Calculated properties

According to r²SCAN, SnNi3 (P63/mmc, no. 194) (uniaxial strain ∥ [0001]: -2%) (remark: doubtful: the average over energy may be far from the value at the Fermi level itself, and can even change the other way) has a DOS near EF (about ±0.2 eV) of 0.571 states/eV per atom.
According to HSE, YAB (Al3YB4O12) (R32, no. 155) (at 16 GPa) has a relative volume change of -6.864 %.
According to GGA-PBEsol, Mo2CaSrO8 (I-4, no. 82) has a theoretical energy band gap of 3.52 eV.
According to GGA-PBEsol, Al4In2As5Sb (P3m1, no. 156) has an E_form of -0.28 eV/atom.